Calculated properties

HSE12s gives rhombohedral ordered Ba0.5Ca1.5Rh3Cu [R3m] (-3.6% axial strain along [0001] at fixed cross-section) a DOS near EF (about ±0.4 eV) of 0.548 states/eV per atom, a ΔE vs. the undeformed cell of 12.45 meV atom⁻¹ and a tension-positive uniaxial stress of -6.425 GPa.
GGA-PBEsol predicts that Zr8Cu2AsP [P4/m] (at 10 GPa) has a DOS near EF (about ±0.4 eV) of 0.832 states/eV per atom.
LDA gives orthorhombic CoFeB2 [Amm2] a DOS near EF (about ±0.4 eV) of 0.729 states/eV per atom, a spin polarisation near the Fermi level of -23.42 % and a highest spin moment of any atom of 0.939 Bohr magnetons.
MS0 gives hexagonal Ta3WTe8 [P-6m2] (P = 2 GPa) a DOS near EF (about ±0.4 eV) of 0.567 states/eV per atom.